PBE+D3(BJ) predicts that ordered In0.125Ga0.875Te0.375Se0.625 (P3m1) ([11-20], [0001] shear strain component = +2.25%) (remark: doubtful: the gap is so narrow that the bands may be inverted) has a hole effective mass (harmonic mean over directions) of 0.107 m0.

PET-OMAD-S (machine-learned potential) predicts that TiWN (P4/nmm) (remark: without LO-TO splitting) has a highest phonon wavenumber at q = 0 (without LO–TO splitting) of 552 cm-1.

PBEsol gives AlSc2Ga3N6 (P3m1) (ε = +2% along [0001], all other strain components zero) a hole effective mass (harmonic mean over directions) of 0.712 m0, an energy relative to the unstrained structure of 5.623 meV per atom and an axial stress under uniaxial loading (tensile positive) of 9.327 GPa.

r2SCAN gives zinc-blende GaSb (F-43m) an atomic volume of 28.9 Å³ per atom.